| crystal | space group | system | method | mean atomic volume [Å³ per atom] |
|---|---|---|---|---|
| Co4Al3Fe | P4/mmm | +3% biaxial strain in the (100) plane | PBE | 12.0 |
| Ga6AsN5 | P31m | -0.8% biaxial strain in the (0001) plane | PBE | 13.2 |